Calculated properties

When a Si-on-Ga substitution in indium gallium zinc oxide (R3m, no. 160) (under the most favourable growth conditions for the dopant, Δμ_Si = -3.15 eV and Δμ_Ga = -0.8 eV relative to the elemental phases) is calculated with r2SCAN with HSE06 band edges + a hydrogenic model with r2SCAN's band mass (remark: not checked against measurements), the E$_{form}$ at the VBM (q = 0) is 1.05 eV.
When the gas-phase reaction Sb(OtBu)3 + H2O → Sb(OH)(OtBu)2 + tBuOH is calculated with r2SCAN-D4//PBE0-D3(BJ) (remark: not checked against measurements; the barrier from the reactants' complex may be much higher), the ΔH^‡ at 298 K for one step, referenced to isolated reactants is 30.0 kJ mol⁻¹.
When an isolated neutral Nb–Cd atom pair (lowest-lying state found, rV(r)/(Z_1Z_2) in atomic units) is calculated with scalar-relativistic r2SCAN (remark: not checked against measurements), the screening function at an interatomic distance of 0.3 Å is 0.122, the screening function at an interatomic distance of 0.35 Å is 0.0978, the screening function at an interatomic distance of 0.4 Å is 0.0771, the screening function at an interatomic distance of 0.45 Å is 0.0615, the screening function at an interatomic distance of 0.5 Å is 0.0502 and the screening function at an interatomic distance of 0.6 Å is 0.0347.
When Zr on In's site in zinc-blende InP (F-43m) (charge +1, no free-carrier scattering) is calculated with HSE06 (partly with r2SCAN force constants) + T-matrix and Boltzmann transport (remark: the same calculation in r2SCAN missed its lab check on dopants that give free carriers; the defect's scattering is probably a little low), the defect density required to reduce the lattice thermal conductivity by 10% at 300 K is 5.5e+18 cm^-3 and the defect density required to reduce the lattice thermal conductivity by 50% at 300 K is 8e+19 cm^-3.
When an isolated neutral N–Cd atom pair (lowest-energy spin-unrestricted solution found) is calculated with scalar-relativistic r2SCAN, the net number of unpaired spins at a separation of 1.6 Å is 1, the net number of unpaired spins at a separation of 1.8 Å is 3, the net number of unpaired spins at a separation of 2 Å is 3 and the net number of unpaired spins at a separation of 2.2 Å is 3.
We ran ωB97M-V//ωB97X-D3(BJ) on the gas-phase dissociative electron attachment e⁻ + SiMe2(CF3) → SiMe2 + CF3⁻ (remark: not checked against measurements) and found that its thermochemical onset at 0 K is 0.80 eV.
We ran ωB97M-V//r2SCAN+rVV10 with a CCSD(T) cluster correction on the etch step (*Si)3SiH + CF2(g) → (*Si)2SiH-CF2-*Si (CF2 inserting into the Si-Si back bond) on Si(111):H with one H per top Si (1.15 nm² surface cell) (remark: not checked against measurements) and found that its adsorption energy before reaction (negative if bound) is -0.11 eV and its ΔE$_{rxn}$ (separated reactants → product) is -0.99 eV.
We ran PBEsol on HSE06 geometries on the complex formed by the H interstitial and a B-on-Si substitution in low quartz (silica) (charge -1, spin 1/2, about C1 symmetry, nucleus: Si with 4 O at 1.58 to 1.63 Å, 2.37 Å from the atom with the most spin) (remark: this charge is never the stable one) and found that its Voronoi spin population of the atom is 0.001 electrons.
When polar orthorhombic (Pca21) HfO2 with Fe on 6.25% of the cation sites and compensating vacancies on 1.56% of the O sites (stress-free, one quasi-random Hf30Fe2O63 cell, single domain, axis 1 the long one and 3 along the polarization as counted from fluorite) is calculated with DFT (PBEsol) (remark: not checked against measurements), the elastic stiffness C$_{44}$ is 79 GPa, the elastic stiffness C$_{55}$ is 75 GPa and the elastic stiffness C$_{66}$ is 116 GPa.
We ran transition-state theory on rev-vdW-DF2//r2SCAN+rVV10 on the etch step (*Ge)2(*GeBr)GeBr + Br2(g) → (*Ge)2GeBr2 + *GeBr2 (Br2 breaking the Ge-Ge dimer bond) on Br/Ge(100)-(2×1) with Br-Ge-Ge-Br dimers (1.28 nm² surface cell) (remark: r2SCAN+rVV10 missed its lab check on barriers; a lower path may exist) and found that its log10 reaction rate (s⁻¹ per free site, from gas, 1 Torr, 25 °C) is -2.1, its log10 reaction rate (s⁻¹ per free site, from gas, 1 Torr, 250 °C) is -0.3, its log10 reaction rate (s⁻¹ per free site, from gas, 1 Torr, 600 °C) is 0.8, its log10 of the forward rate constant (s⁻¹) at 25 °C, starting from the adsorbed reactant is 4.3, its log10 of the forward rate constant (s⁻¹) at 250 °C, starting from the adsorbed reactant is 7.7 and its log10 of the forward rate constant (s⁻¹) at 600 °C, starting from the adsorbed reactant is 9.5.
We ran r2SCAN-D4/SMD//B3LYP-D4 on Si-N bond scission by aqueous H$_3$PO$_4$ in Si(NH$_2$)$_2$(OH)-NHSiH$_3$ (a model cluster for Si3N4) (3 additional explicit H₂O, etchant at 1 mol L⁻¹, associative reaction path) (remark: this method missed its lab check; probably overstates the barrier, as another protonated group would leave first; ωB97M-V's Si-N barriers are far below those from measured etch rates) and found that its ΔG‡ at 25 °C (maximum rise in G from the reactants or any prior on- or off-path minimum) is 46.3 kJ mol⁻¹ and its common logarithm of the transition-state theory (TST) rate per bond per second in 1 molar etchant at 25 °C is 4.7.
When the elementary step CH$_3$NCH* → CH$_3$NC* + H* on the Al-terminated (110) surface of γ-TiAl is calculated with optB88-vdW//rev-vdW-DF2 (remark: the same calculation in rev-vdW-DF2 missed its lab check), the barrier height from the adsorbed reactant to the transition state is 0.26 eV.
When antisite N on the Al sublattice in aluminum nitride (charge -2, spin 1, about Cs symmetry, nucleus: Al with 4 N at 1.86 to 1.93 Å, 2.41 Å from the atom with the most spin, mean of 2 alike) is calculated with hybrid DFT (HSE06), the quadrupole coupling constant C$_Q$(²⁷Al) is 8.55 MHz, the asymmetry parameter η is 0.30, the Voronoi spin population of the atom is 0.030 electrons, the l = 0 projected spin population in the atom's PAW sphere is 0.005 electrons, the p contribution to the site's PAW-sphere spin magnetisation is 0.007 electrons and the integrated d spin density inside the atomic PAW sphere is 0.008 electrons.
When an intact O$_2$ molecule in the interstitial space of amorphous In–Ga–Zn oxide (In/Ga/Zn = 1/1/2) (averaged over sites neighbouring voids) is calculated with HSE06 (relaxed in HSE06) (remark: a learned potential made the glass; not checked against measurements, and a related check on crystals missed), the effective correlation energy U is 0.06 eV.
We ran ωB97M-V/SMD//B3LYP-D4 on the second transition state in the aqueous cleavage of the Ga-O bond of Ga(OH)F(H2O)-OGa(OH)2(H2O) (a cluster model of Ga2O3) by H3PO4 (3 further explicit waters, etchant at 1 mol/L, a path on which the metal first binds the new group; at this point: Ga-O breaks) and found that its bond order (Wiberg) of the Ga–O linkage to the departing fragment is 0.13, its intrinsic atomic orbital (IAO) charge on the Ga center is 1.45 e and its IAO partial charge of the leaving oxygen atom is -0.85 e.
We ran DFT (PBEsol) on rock salt AlN with O on 6.25% of the anion sites and compensating vacancies on 2.08% of the cation sites (stress-free, Al47N45O3 cell) (remark: not checked against measurements) and found that its lattice constant a is 4.042 Å.
When the reaction of adsorbed WCl$_5$ with adsorbed AlH$_3$Cl to form adsorbed WHCl$_5$ and AlH$_2$Cl on W(110) is calculated with r2SCAN+rVV10//rev-vdW-DF2 (remark: the same calculation in rev-vdW-DF2 missed its lab check; the barrier may be far too high, as the path may not begin at the reactant's lowest pose; only an estimate, as no saddle converged), the E$_{TS}$ − E$_{IS}$, with the reactants adsorbed separately as the initial state is 1.90 eV.
We ran rev-vdW-DF2 on C6* chain scission to CCCCC* and C* over Al-terminated RuAl(100) (chain-C6: a chain of bare carbon atoms) and found that its r‡(C–C), breaking bond is 2.10 Å, its ν$_{imag}$ of the transition state (magnitude, slab frozen) is 267 cm^-1, its net Bader charge of the adsorbate at the transition state is -4.19 e and its zero-point energy correction to the forward activation energy is -0.04 eV.
We ran PBEsol on r2SCAN+rVV10 geometries on a free-standing (011) film of 3 cation layers cut from antipolar orthorhombic (Pbca) HfO2 (indexed on a 10.0 × 5.2 × 5.0 Å cell, bare) (remark: not checked against measurements; the film left that phase as it relaxed, and what it became depends on the search) and found that its slab energy in excess of the bulk crystal divided by the total area of both surfaces is 1.324 J/m², its ΔE vs. bulk monoclinic (P21/c) is 1039.3 meV per cation and its abs(E$_{vac}$(top face) − E$_{vac}$(bottom face)) is 0.00 eV.
When dissociative electron ionisation of an isolated CF$_3$CH$_2$I molecule into CF$_3$⁺, neutral CH$_2$I and 2 outgoing electrons (parent molecule: 1,1,1-trifluoro-2-iodoethane) is calculated with CCSD(T)//ωB97X-D3(BJ), the thermochemical onset at 0 K is 13.16 eV.
We ran scalar-relativistic PBE0 on an isolated neutral As–In atom pair (lowest potential curve found, separated-atom asymptote set to zero) (remark: not checked against measurements) and found that its two-body interaction energy at 0.7 Å separation is 778.1 eV, its two-body interaction energy at 0.8 Å separation is 478.7 eV, its two-body interaction energy at 0.9 Å separation is 292.5 eV, its two-body interaction energy at 1 Å separation is 179.0 eV, its two-body interaction energy at 1.1 Å separation is 111.2 eV and its two-body interaction energy at 1.2 Å separation is 70.30 eV.
When titanium nitride (Fm-3m, no. 225) (under uniaxial strain perpendicular to (100), in-plane lattice parameters fixed) is calculated with DFT (r2SCAN), the dilatation at 1.2% applied strain in tension is 1.2 %, the dilatation at 3% applied strain in tension is 3.0 % and the dilatation at 6% applied strain in tension is 6.0 %.
We ran PBE0-D3(BJ)//ωB97M-V on the gas-phase reaction Hf(NiPr2)4 → HfH(NiPr2)3 + iPrN=CMe2 (remark: not checked against measurements) and found that its one-step enthalpic barrier at 298 K is 163.0 kJ mol⁻¹.
When the reaction RuO4 → RuO4* (between the inhibitors) at a full inhibitor layer of benzotriazole (bound by benzotriazole → C6H4N3* + ½ H2; 4.7 per nm²) on bare copper(111) (1.48 nm² supercell) is calculated with rev-vdW-DF2//r2SCAN+rVV10 (remark: not checked against measurements; the inhibitors move aside, over an unknown barrier), the E(adsorbed products) − E(separated reactants) is -1.84 eV.